Simulation summary

Task: estimate the PET-OMAD-S (machine-learned potential) result for ordered W<sub>0.5</sub>Mo<sub>0.5</sub>O<sub>3</sub> [P4/mmm].
Answer: volume 13.7 Å^3/atom

Task: estimate the r²SCAN result for Ge2Te5 [C2/m].
Answer: volume 33.3 Å^3/atom

Q: What does r2SCAN+D3(BJ) give for CCl2F2 [Fdd2] (at 1 GPa)?
A: The volume is 17.4 Å^3/atom.

Task: estimate the r²SCAN result for Fe<sub>2</sub>Pt<sub>2</sub>Ni<sub>3</sub> [Cmmm].
Answer: volume 12.6 Å^3/atom

Task: estimate the r²SCAN result for Ta3Ge [I-4] (-1.5% biaxial strain in the (001) plane).
Answer: volume 17.0 Å^3/atom

Task: estimate the r2SCAN+D4 result for carbon disulphide [P4<sub>2</sub>/mnm].
Answer: volume 27.0 Å^3/atom

Q: What does GGA-PBEsol give for MoZrN<sub>2</sub> [P-6m2]?
A: The volume is 10.7 Å^3/atom.

Task: estimate the LDA result for Ti<sub>3</sub>Sn [Pm-3m] ((001) in-plane biaxial strain of +0.8%).
Answer: volume 16.8 Å^3/atom